Simulation summary

PBEsol run on La2ScAlO6 (R-3), -0.5% uniaxial strain along [1-100] finished: reciprocal of the direction-averaged inverse hole effective mass = 1.415 m_e, E_strain = -1.175 meV per atom, uniaxial normal stress (compression negative) = -0.061 GPa
LDA run on ZrS3 (P21/m), +2% biaxial strain in the (001) plane finished: atomic volume = 20 Å^3/atom
r2SCAN+rVV10 run on TiZr₂HfO₈ (Pmm2, no. 25) finished: computed minimum direct energy gap = 2.774 eV
PBEsol run on AlBa₃As₃ (Cmce, no. 64), under biaxial strain of +1.5% in the (001) plane finished: computed bandgap energy = 0.6 eV
r2SCAN run on wurtzite cadmium(II) telluride, input structure: wurtzite (B4) finished: formation enthalpy = -0.6 eV atom⁻¹ [experimental value: CdTe (F-43m): formation enthalpy -102 kJ/mol (293 K)]
r2SCAN run on ordered NbS₁.₅Se₀.₅, 2D slab, +1.2% in-plane biaxial strain finished: average DOS within approximately ±0.2 eV of the Fermi level = 0.736 states/eV per atom, E_strain = 4.123 meV per atom, avg. in-plane σ2D (tension > 0) = 1.664 N/m
rigid-ion Morse (force field) run on zinc tin trioxide (R3c, no. 161) finished: atomic volume = 11 Å^3/atom
r2SCAN run on AlPtY (P6̄2m, no. 189), lattice fixed to that of YPtIn finished: mean nearest-neighbour distance = 2.845 Å, avg. NN distance at the Al site (4 neighbors) = 2.816 Å